Calculated properties

CaCoTeO6 in P312 by DFT (PBEsol) => electronic DOS in a window of about ±0.4 eV centered on the Fermi energy 0.429 states/eV per atom, spin polarisation near the Fermi level -75.13 %, maximum site-projected spin moment 0.685 Bohr magnetons
α2-trititanium aluminide(10-11) surface, d_slab = 16.8 Å by HISS => γ_surf 2.38 J m⁻²
K2NaSbO4 in I-4, neutral Sb vacancy, 32-atom cell by r2SCAN meta-GGA => mean radial shift ⟨Δr⟩ of the defect's first neighbours (negative if inward) -0.495 angstrom, largest atomic shift in the host crystal 0.847 angstrom
Sr3MnSnO7 in I4mm by r2SCAN meta-GGA (remark: not the ground state) => atomic volume 13.2 Å³ per atom
Ti3TaS2Te5Se in Pm by HSE12s => calculated band gap 0.00 eV
PdSi2 in Pnnm by DFT (PBEsol) => atomic volume 15.5 Å³ per atom
Pd3Au7 in C2/m, neutral palladium-site vacancy (next to 12 Au), 30-atom supercell, Au-rich conditions by HSE06 hybrid DFT (remark: doubtful: it includes the strain energy of another functional's geometry) => defect formation energy 0.66 eV
La2Au4Ga3Si in C222 by HISS => electronic DOS in a window of about ±0.4 eV centered on the Fermi energy 0.382 states/eV per atom
AgAuAs2O4 in Pm by rev-vdW-DF2 => atomic volume 15.5 Å³ per atom
ScFe3 in R-3m by DFT (PBEsol) => cell length a 4.783 angstrom, cell parameter along the c axis 23.44 angstrom
aluminum antimonate (AlSbO4) in C2/m by SCAN => calculated band gap 3.11 eV
NbNi2Sn in Fm-3m, neutral antisite tin on the niobium sublattice, supercell of 32 atoms by AM05 (remark: doubtful) => electronic DOS in a window of about ±0.4 eV centered on the Fermi energy 0.665 states/eV per atom